{"formula": "Ru-rich (1 0 0) antiphase boundary with displacement vector 1/2[1 -1 1] in CsCl-type RuAl", "xc": "r2SCAN", "remark": "not checked against measurements", "antiphase boundary energy (at the chemical potential of elemental Al) [J/m²]": 2.899}
{"formula": "fault with a rigid-body translation of about [0.7 -0.7 0.5] originating from a 1/2[1 -1 1] antiphase domain boundary on (1 1 0) in CsCl-structure RhAl", "xc": "RPBE", "remark": "not checked against measurements; it slid to another displacement vector as it relaxed", "antiphase boundary energy [J/m²]": 0.598}